[r2SCAN] non-crystalline Ga-Zn oxide of metal composition Ga:Zn = 1:5, O atom (bonded to 4 Zn; 3.24 Å from the defect) at an O vacancy holding two H (charge 0; as two H on metals; the missing O was bonded to 4 Zn; nearest metals Zn at 2.0 Å, Zn at 2.1 Å, Zn at 2.4 Å, Zn at 2.8 Å and Zn at 2.9 Å) (remark: not checked against measurements; a learned potential made the glass; includes a lasting rearrangement of the glass; with the core hole its sign may differ): initial-state O 1s core-level binding energy shift relative to the O average in the defect-free film = 0.12 eV, initial-state O 1s core-level shift (CLS) from the same atom's binding energy in the pristine structure = 0.12 eV